Task: estimate the r2SCAN meta-GGA result for InHg in R-3m, #166 (r2SCAN-relaxed structure).
Answer: product ρλ of resistivity and mean free path (constant mean free path, along a) 8.87 ×10⁻¹⁶ Ω m², product ρλ of resistivity and mean free path (constant mean free path, along c) 7.51 ×10⁻¹⁶ Ω m² and product ρλ of resistivity and mean free path (constant mean free path, from the conductivity's mean over directions) 8.37 ×10⁻¹⁶ Ω m²

Q: What does LAK give for PbSr2Ge2 in Cmmm, #65 (relaxed using the r2SCAN functional, a the shortest axis and b the longest)?
A: The product ρλ of resistivity and mean free path (constant mean free path, along a) is 20.7 ×10⁻¹⁶ Ω m², the product ρλ of resistivity and mean free path (constant mean free path, along b) is 33.0 ×10⁻¹⁶ Ω m², the product ρλ of resistivity and mean free path (constant mean free path, along c) is 20.4 ×10⁻¹⁶ Ω m² and the product ρλ of resistivity and mean free path (constant mean free path, from the conductivity's mean over directions) is 23.5 ×10⁻¹⁶ Ω m².

Task: estimate the LAK result for Heusler LiAg2In in Fm-3m (r2SCAN structure).
Answer: product ρλ of resistivity and mean free path (constant mean free path) 9.47 ×10⁻¹⁶ Ω m²

Task: estimate the DFT (PBEsol) result for Rh2As in Fm-3m (r2SCAN structure).
Answer: product ρλ of resistivity and mean free path (constant mean free path) 10.3 ×10⁻¹⁶ Ω m²

Task: estimate the HSE06 hybrid DFT result for Cu2As in P4/nmm, #129 (r2SCAN-relaxed structure).
Answer: product ρλ of resistivity and mean free path (constant mean free path, along a) 9.49 ×10⁻¹⁶ Ω m², product ρλ of resistivity and mean free path (constant mean free path, along c) 14.2 ×10⁻¹⁶ Ω m² and product ρλ of resistivity and mean free path (constant mean free path, from the conductivity's mean over directions) 10.7 ×10⁻¹⁶ Ω m²

Task: estimate the DFT (PBEsol) result for InAuLu in P-62m, #189 (r2SCAN-relaxed structure).
Answer: product ρλ of resistivity and mean free path (constant mean free path, along a) 61.1 ×10⁻¹⁶ Ω m², product ρλ of resistivity and mean free path (constant mean free path, along c) 10.7 ×10⁻¹⁶ Ω m² and product ρλ of resistivity and mean free path (constant mean free path, from the conductivity's mean over directions) 23.8 ×10⁻¹⁶ Ω m²

Q: What does DFT (PBEsol) give for Bi2Pt3S2 in I213, #199 (r2SCAN-relaxed structure)?
A: The product ρλ of resistivity and mean free path (constant mean free path) is 36.3 ×10⁻¹⁶ Ω m².

Task: estimate the RPBE result for MoAl5 in R-3c, #167 (remark: not checked against measurements).
Answer: product ρλ of resistivity and mean free path (constant mean free path, along a) 23.1 ×10⁻¹⁶ Ω m², product ρλ of resistivity and mean free path (constant mean free path, along c) 20.2 ×10⁻¹⁶ Ω m² and product ρλ of resistivity and mean free path (constant mean free path, averaged over directions) 22.1 ×10⁻¹⁶ Ω m²

Q: What does DFT (PBEsol) give for PdLaP in P63/mmc, #194 (r2SCAN-relaxed structure)?
A: The product ρλ of resistivity and mean free path (constant mean free path, along a) is 44.4 ×10⁻¹⁶ Ω m², the product ρλ of resistivity and mean free path (constant mean free path, along c) is 130 ×10⁻¹⁶ Ω m² and the product ρλ of resistivity and mean free path (constant mean free path, from the conductivity's mean over directions) is 56.9 ×10⁻¹⁶ Ω m².

Q: What does r2SCAN with spin–orbit coupling give for RhHf in Pm-3m, #221 (r2SCAN-relaxed structure) (remark: the lattice has imaginary phonons at 295 K in one or more functionals)?
A: The product ρλ of resistivity and mean free path (constant mean free path) is 6.34 ×10⁻¹⁶ Ω m².

Task: estimate the r2SCAN meta-GGA result for MgZn2-type Ru2Zr (r2SCAN-relaxed structure).
Answer: product ρλ of resistivity and mean free path (constant mean free path, along a) 16.8 ×10⁻¹⁶ Ω m², product ρλ of resistivity and mean free path (constant mean free path, along c) 11.8 ×10⁻¹⁶ Ω m² and product ρλ of resistivity and mean free path (constant mean free path, from the conductivity's mean over directions) 14.7 ×10⁻¹⁶ Ω m²

Task: estimate the r2SCAN with spin–orbit coupling result for Pb5Sc6 in Ibam, #72 (crystal structure from r2SCAN, cell edges c, a, b in order of increasing length).
Answer: product ρλ of resistivity and mean free path (constant mean free path, along a) 61.4 ×10⁻¹⁶ Ω m², product ρλ of resistivity and mean free path (constant mean free path, along b) 64.4 ×10⁻¹⁶ Ω m², product ρλ of resistivity and mean free path (constant mean free path, along c) 66.4 ×10⁻¹⁶ Ω m² and product ρλ of resistivity and mean free path (constant mean free path, from the conductivity's mean over directions) 64.0 ×10⁻¹⁶ Ω m²

Task: estimate the DFT (PBEsol) result for β-ZrSi (crystal structure from r2SCAN, cell edges c, a, b in order of increasing length).
Answer: product ρλ of resistivity and mean free path (constant mean free path, along a) 25.9 ×10⁻¹⁶ Ω m², product ρλ of resistivity and mean free path (constant mean free path, along b) 22.9 ×10⁻¹⁶ Ω m², product ρλ of resistivity and mean free path (constant mean free path, along c) 20.7 ×10⁻¹⁶ Ω m² and product ρλ of resistivity and mean free path (constant mean free path, from the conductivity's mean over directions) 23.0 ×10⁻¹⁶ Ω m²

Task: estimate the HSE06 hybrid DFT result for LiIrSn4 in I4/mcm (r2SCAN structure).
Answer: product ρλ of resistivity and mean free path (constant mean free path, along a) 71.0 ×10⁻¹⁶ Ω m², product ρλ of resistivity and mean free path (constant mean free path, along c) 21.2 ×10⁻¹⁶ Ω m² and product ρλ of resistivity and mean free path (constant mean free path, from the conductivity's mean over directions) 39.9 ×10⁻¹⁶ Ω m²

Task: estimate the LAK result for B19 RhMo (geometry optimized at the r²SCAN level, axis convention b < a < c) (remark: the lattice has imaginary phonons at 295 K in one or more functionals).
Answer: product ρλ of resistivity and mean free path (constant mean free path, along a) 6.79 ×10⁻¹⁶ Ω m², product ρλ of resistivity and mean free path (constant mean free path, along b) 5.21 ×10⁻¹⁶ Ω m², product ρλ of resistivity and mean free path (constant mean free path, along c) 7.18 ×10⁻¹⁶ Ω m² and product ρλ of resistivity and mean free path (constant mean free path, from the conductivity's mean over directions) 6.27 ×10⁻¹⁶ Ω m²

Task: estimate the r2SCAN with spin–orbit coupling result for Tl3Lu in Pm-3m, #221 (r2SCAN-relaxed structure).
Answer: product ρλ of resistivity and mean free path (constant mean free path) 12.3 ×10⁻¹⁶ Ω m²

Q: What does r2SCAN meta-GGA give for AgScGe in P-62m, #189 (r2SCAN-relaxed structure)?
A: The product ρλ of resistivity and mean free path (constant mean free path, along a) is 161 ×10⁻¹⁶ Ω m², the product ρλ of resistivity and mean free path (constant mean free path, along c) is 48.2 ×10⁻¹⁶ Ω m² and the product ρλ of resistivity and mean free path (constant mean free path, from the conductivity's mean over directions) is 90.5 ×10⁻¹⁶ Ω m².

Task: estimate the DFT (PBEsol) result for L12 AlZr3 (remark: not checked against measurements).
Answer: product ρλ of resistivity and mean free path (constant mean free path) 14.4 ×10⁻¹⁶ Ω m²

Task: estimate the DFT (PBEsol) result for CoGa3 in P42/mnm (r2SCAN structure).
Answer: product ρλ of resistivity and mean free path (constant mean free path, along a) 37.0 ×10⁻¹⁶ Ω m², product ρλ of resistivity and mean free path (constant mean free path, along c) 31.0 ×10⁻¹⁶ Ω m² and product ρλ of resistivity and mean free path (constant mean free path, from the conductivity's mean over directions) 34.7 ×10⁻¹⁶ Ω m²

Task: estimate the DFT (PBEsol) result for rhombohedral Ni3C (r2SCAN-relaxed structure).
Answer: product ρλ of resistivity and mean free path (constant mean free path, along a) 11.3 ×10⁻¹⁶ Ω m², product ρλ of resistivity and mean free path (constant mean free path, along c) 9.05 ×10⁻¹⁶ Ω m² and product ρλ of resistivity and mean free path (constant mean free path, from the conductivity's mean over directions) 10.4 ×10⁻¹⁶ Ω m²

Q: What does DFT (PBEsol) give for B1 NbC (remark: not checked against measurements)?
A: The product ρλ of resistivity and mean free path (constant mean free path) is 7.08 ×10⁻¹⁶ Ω m².

Task: estimate the r2SCAN meta-GGA result for SrTl2 in P63/mmc (r2SCAN structure).
Answer: product ρλ of resistivity and mean free path (constant mean free path, along a) 45.4 ×10⁻¹⁶ Ω m², product ρλ of resistivity and mean free path (constant mean free path, along c) 48.1 ×10⁻¹⁶ Ω m² and product ρλ of resistivity and mean free path (constant mean free path, from the conductivity's mean over directions) 46.3 ×10⁻¹⁶ Ω m²

Task: estimate the DFT (PBEsol) result for rock-salt TiN in Fm-3m, #225 (r2SCAN-relaxed structure).
Answer: product ρλ of resistivity and mean free path (constant mean free path) 6.02 ×10⁻¹⁶ Ω m²

Q: What does HSE06 hybrid DFT give for Lu2Pd2In in P4/mbm (r2SCAN structure)?
A: The product ρλ of resistivity and mean free path (constant mean free path, along a) is 31.5 ×10⁻¹⁶ Ω m², the product ρλ of resistivity and mean free path (constant mean free path, along c) is 15.6 ×10⁻¹⁶ Ω m² and the product ρλ of resistivity and mean free path (constant mean free path, from the conductivity's mean over directions) is 23.5 ×10⁻¹⁶ Ω m².

Q: What does r2SCAN meta-GGA give for Sn3Zr5Se in P63/mcm, #193 (r2SCAN-relaxed structure)?
A: The product ρλ of resistivity and mean free path (constant mean free path, along a) is 47.5 ×10⁻¹⁶ Ω m², the product ρλ of resistivity and mean free path (constant mean free path, along c) is 22.2 ×10⁻¹⁶ Ω m² and the product ρλ of resistivity and mean free path (constant mean free path, from the conductivity's mean over directions) is 34.4 ×10⁻¹⁶ Ω m².

Q: What does LAK give for AlB2-type HfB2 (r2SCAN-relaxed structure)?
A: The product ρλ of resistivity and mean free path (constant mean free path, along a) is 20.6 ×10⁻¹⁶ Ω m², the product ρλ of resistivity and mean free path (constant mean free path, along c) is 22.4 ×10⁻¹⁶ Ω m² and the product ρλ of resistivity and mean free path (constant mean free path, from the conductivity's mean over directions) is 21.2 ×10⁻¹⁶ Ω m².

Q: What does r2SCAN with spin–orbit coupling give for HfNiAl in P-62m (r2SCAN structure)?
A: The product ρλ of resistivity and mean free path (constant mean free path, along a) is 96.4 ×10⁻¹⁶ Ω m², the product ρλ of resistivity and mean free path (constant mean free path, along c) is 8.83 ×10⁻¹⁶ Ω m² and the product ρλ of resistivity and mean free path (constant mean free path, from the conductivity's mean over directions) is 22.4 ×10⁻¹⁶ Ω m².

Task: estimate the LAK result for Heusler AlNbNi2 (remark: not checked against measurements; the lattice has imaginary phonons at 295 K in one or more functionals).
Answer: product ρλ of resistivity and mean free path (constant mean free path) 12.6 ×10⁻¹⁶ Ω m²

Task: estimate the r2SCAN with spin–orbit coupling result for In2IrSr in Cmcm, #63 (relaxed using the r2SCAN functional, a the shortest axis and b the longest).
Answer: product ρλ of resistivity and mean free path (constant mean free path, along a) 13.7 ×10⁻¹⁶ Ω m², product ρλ of resistivity and mean free path (constant mean free path, along b) 39.9 ×10⁻¹⁶ Ω m², product ρλ of resistivity and mean free path (constant mean free path, along c) 16.1 ×10⁻¹⁶ Ω m² and product ρλ of resistivity and mean free path (constant mean free path, from the conductivity's mean over directions) 18.7 ×10⁻¹⁶ Ω m²

Task: estimate the DFT (PBEsol) result for AlLaSi2 in P-3m1, #164 (r2SCAN-relaxed structure).
Answer: product ρλ of resistivity and mean free path (constant mean free path, along a) 17.0 ×10⁻¹⁶ Ω m², product ρλ of resistivity and mean free path (constant mean free path, along c) 117 ×10⁻¹⁶ Ω m² and product ρλ of resistivity and mean free path (constant mean free path, from the conductivity's mean over directions) 23.8 ×10⁻¹⁶ Ω m²

Task: estimate the r2SCAN meta-GGA result for NiSi in Pmmn (r2SCAN structure, axes a < b < c).
Answer: product ρλ of resistivity and mean free path (constant mean free path, along a) 14.4 ×10⁻¹⁶ Ω m², product ρλ of resistivity and mean free path (constant mean free path, along b) 16.0 ×10⁻¹⁶ Ω m², product ρλ of resistivity and mean free path (constant mean free path, along c) 11.1 ×10⁻¹⁶ Ω m² and product ρλ of resistivity and mean free path (constant mean free path, from the conductivity's mean over directions) 13.5 ×10⁻¹⁶ Ω m²

Task: estimate the r2SCAN with spin–orbit coupling result for CsCl-type AlRh (r2SCAN-relaxed structure).
Answer: product ρλ of resistivity and mean free path (constant mean free path) 17.4 ×10⁻¹⁶ Ω m²